Computed values

L12 YIn$_{3}$ by r²SCAN, with independent particles → film's extinction coefficient k at 248 nm 2.65, film's refractive index n at 248 nm 1.35
orthorhombic Mg-Co-Cu compound Mg$_{4}$CoCu$_{3}$ [Pmm2] by r²SCAN, with independent particles → film's extinction coefficient k at 248 nm 2.15, film's refractive index n at 248 nm 0.75
Th2Zn17-type Sm$_{2}$Fe$_{15}$Al$_{2}$ by r²SCAN, with independent particles → film's extinction coefficient k at 248 nm 2.14, film's refractive index n at 248 nm 1.42
hexagonal Au-Hg compound AuHg [P6$_{3}$/mmc] by r²SCAN, with independent particles → film's extinction coefficient k at 248 nm 1.79, film's refractive index n at 248 nm 1.13
tetragonal distrontium iridium tetroxide [I4$_{1}$/acd] by r²SCAN, with independent particles → film's extinction coefficient k at 248 nm 0.67, film's refractive index n at 248 nm 2.24
orthorhombic Ca2Si [Pnma] by r²SCAN with the gap of HSE06, with independent particles → film's extinction coefficient k at 248 nm 2.05, film's refractive index n at 248 nm 1.19
Gd4Si3 [I-43d] by r²SCAN, with independent particles → film's extinction coefficient k at 248 nm 1.94, film's refractive index n at 248 nm 1.96
monoclinic GaOsO$_{4}$ (gallium osmium oxide) [P2$_{1}$/c] by r²SCAN with the gap of HSE06, with independent particles → film's extinction coefficient k at 248 nm 1.31, film's refractive index n at 248 nm 2.14
cubic PdAsS [P2$_{1}$3] by r²SCAN, with independent particles → film's extinction coefficient k at 248 nm 1.80, film's refractive index n at 248 nm 1.69
ScV2O6 [Cm] by r²SCAN+U with the gap of HSE06, with independent particles → film's extinction coefficient k at 248 nm 1.02, film's refractive index n at 248 nm 2.93
cubic CuNi$_{2}$O$_{4}$ (copper nickel oxide) [Fd-3m] by r²SCAN, with independent particles → film's extinction coefficient k at 248 nm 1.04, film's refractive index n at 248 nm 1.77
orthorhombic SrV$_{2}$O$_{5}$ (strontium vanadium oxide) [Pmmn] by r²SCAN with the gap of HSE06, with independent particles → film's extinction coefficient k at 248 nm 0.26, film's refractive index n at 248 nm 1.92
tetragonal UAlGe2 (uranium aluminum germanide) [P4/mmm, no. 123] by r²SCAN, with independent particles → film's extinction coefficient k at 248 nm 2.69, film's refractive index n at 248 nm 2.13
orthorhombic Co$_{7}$Ge (cobalt germanide) [Cmmm] by r²SCAN, with independent particles → film's extinction coefficient k at 248 nm 1.93, film's refractive index n at 248 nm 1.52
monoclinic Fe$_{8}$Al$_{2}$Si (iron aluminum silicide) [C2/m] by r²SCAN, with independent particles → film's extinction coefficient k at 248 nm 1.97, film's refractive index n at 248 nm 1.73
monoclinic CaSnI$_{4}$ (calcium tin iodide) [P2/m] by r²SCAN with the gap of HSE06, with independent particles → film's extinction coefficient k at 248 nm 1.28, film's refractive index n at 248 nm 2.66
tetragonal Sc-Zr-Bi compound ScZrBi [I4/mmm] by r²SCAN, with independent particles → film's extinction coefficient k at 248 nm 2.55, film's refractive index n at 248 nm 2.24
monoclinic Er$_{7}$Au$_{2}$Te$_{2}$ (erbium gold telluride) [C2/m] by r²SCAN+rVV10, with independent particles → film's extinction coefficient k at 248 nm 1.72, film's refractive index n at 248 nm 2.27
Heusler Rh2MnSn [Fm-3m] by r²SCAN, with independent particles → film's extinction coefficient k at 248 nm 2.30, film's refractive index n at 248 nm 2.02
monoclinic lithium gadolinium molybdate [P2/c] by r²SCAN+U with the gap of HSE06, with independent particles → film's extinction coefficient k at 248 nm 0.56, film's refractive index n at 248 nm 3.19
hexagonal iron monostannide by r²SCAN, with independent particles → film's extinction coefficient k at 248 nm 2.39, film's refractive index n at 248 nm 2.55
orthorhombic Gd-Co-Sn compound Gd$_{2}$CoSn$_{6}$ [Cmmm] by r²SCAN, with independent particles → film's extinction coefficient k at 248 nm 2.66, film's refractive index n at 248 nm 1.59
Sc2HfSe4 [Cmmm] by r²SCAN, with independent particles → film's extinction coefficient k at 248 nm 1.39, film's refractive index n at 248 nm 2.72
monoclinic Ba$_{3}$LaO$_{4}$ (barium lanthanum oxide) [C2/m] by r²SCAN, with independent particles → film's extinction coefficient k at 248 nm 0.35, film's refractive index n at 248 nm 2.23